First-principles data

With PBEsol on HSE06 geometries, we obtain for a Nb–Cl defect pair (Nb(Zr)–Cl(O)) in monoclinic zirconium dioxide (charge -1, spin 1/2, on the O site with 3 Zr at a mean 2.09 Å, about C1 symmetry, nucleus: Zr with 7 O at 2.06 to 2.30 Å, 3.4 Å from the atom with the most spin) (remark: hardly checked against measurements for such a metal; the isotropic part is numerically unsure by about 3 MHz; the isotropic part lacks core polarization) a ⁹¹Zr isotropic hyperfine coupling constant of -5.91 MHz.